First-principles data

PBEsol predicts that NaO3At (#161) has a hole eff. mass (directional harmonic avg.) of 0.146 mₑ, an isotropic shear modulus μ (Hill approximation) of 31.08 GPa, a VRH Young's modulus of 78.76 GPa, a stiffness matrix element C11 of 111.5 GPa, a stiffness matrix element C12 of 38.78 GPa and a stiffness matrix element C13 of 35.87 GPa. r2SCAN0 predicts that Sr2AuBi (Fm-3m) has a calculated bandgap of 1.38 eV. HSE12s predicts that Ag4Mg2Sr (#139) has an average volume per atom of 22.1 Å³ per atom. r2SCAN+rVV10 predicts that InB4PSb2As2 (#1) (remark: doubtful) has a conduction-band effective mass of 0.38 mₑ. BEEF-vdW predicts that Ni3MgS4 (#215) (on the lattice of MnNi3S4) has a density of electronic states g(E) within roughly 0.2 eV on either side of the Fermi level of 0.893 states/eV per atom. PBEsol gives Sc2Se3 (#70) an average volume per atom of 23.2 Å³ per atom. HSE06 predicts that GaCu2Zr (#225) (-2.25% uniaxial strain along [111]) (remark: without LO-TO splitting) has a top zone-centre optical mode of 224 cm⁻¹. LDA predicts that AlGa3N2As2 (#8) has a formation energy from the elements of -0.35 eV per atom. AM05 predicts that wolframite-type NbGaO4 has a calculated direct band gap of 3.016 eV. HSE06 predicts that Ga5P4Sb (#82) has a calculated direct band gap of 2.265 eV. r²SCAN gives MgCd4Se5 (R3m) (remark: doubtful: two programs disagree under PBEsol) a c-axis lattice thermal conductivity at 300 K of 5.188 W m-1 K-1. PBEsol predicts that SnCoFeCr (#216) has a formation energy from the elements of 0.11 eV per atom. HISS predicts that LaBa5 (#123) (remark: doubtful: it relaxed to a cell whose proportions differ from the given one's by over 8%) has a calculated bandgap of 0.00 eV. DD-r2SCANH gives AlGaScN3 (#44) a calculated bandgap of 3.20 eV. r²SCAN gives InSc2Ag (#123) (on the lattice of MgSc2In) a mean nearest-neighbor separation of 3.135 angstrom and an Ag-site bond length averaged over the 12 nearest neighbours of 3.170 angstrom. BEEF-vdW gives Al5Sb3As2 (#8) (+0.75% biaxial strain in the (001) plane) an average volume per atom of 27.9 Å³ per atom. HSE06 predicts that Sr6SSe3Te2 (#12) (remark: doubtful: it includes the strain energy of another functional's geometry) has a formation energy from the elements of -2.14 eV per atom. PET-MAD-S 1.6 (machine-learned potential) predicts that CrMgO4 (#141) (remark: doubtful: the cell is unstable against strain in DFT) has a stiffness matrix element C11 of 193.2 GPa, a stiffness matrix element C12 of 62.82 GPa, a stiffness matrix element C13 of 70.84 GPa, a stiffness matrix element C33 of 184.2 GPa and a stiffness matrix element C44 of -34.45 GPa. HSE06 predicts that ScAsO4 (#14) has a calculated direct band gap of 3.801 eV. HSE06 gives LaTa2Ru3 (P4/mmm) an average volume per atom of 17.8 Å³ per atom. SOGGA predicts that NaCa2SbO (P4/mmm) has a formation energy from the elements of -1.63 eV per atom. MEAM (force field) predicts that hcp Ir (#194) (remark: without LO-TO splitting) has a top zone-centre optical mode of 275 cm⁻¹. r²SCAN predicts that Cd5S2Se3 (#160) (-0.5% biaxial strain in the (0001) plane) has an average volume per atom of 27.3 Å³ per atom. PBEsol+DMFT gives Hf4Fe (I4/m) (at 6 GPa) a calculated bandgap of 0.00 eV. HSE06 predicts that Lu4S (#166) has a formation energy from the elements of -0.78 eV per atom. HSE06 predicts that Pd8Te (I4/mmm) has an average volume per atom of 15.5 Å³ per atom. rVV10 predicts that TiMoS2Te2 (P-6m2) has a bulk modulus B of 46 GPa. PBEsol predicts that ZnCsRbO2 (#107) has an isotropic shear modulus μ (Hill approximation) of 9.94 GPa, a VRH Young's modulus of 26.53 GPa, a stiffness matrix element C11 of 33.77 GPa, a stiffness matrix element C12 of 16.33 GPa and a stiffness matrix element C13 of 23.84 GPa. r²SCAN gives GaTi4Si (#97) a lowest zone-center optical phonon frequency (negative if imaginary) of 127.8 cm⁻¹. TASK gives GdScCu2O2Te2 (P4mm) a maximum spin magnetic moment on a single atom of 6.748 μB. HSEsol gives AuS2 (Pa-3) a calculated bandgap of 0.00 eV. vdW-DF-cx gives MoTiSSe3 (#156) (remark: doubtful: it includes the strain energy of another functional's geometry) a formation energy from the elements of -0.94 eV per atom.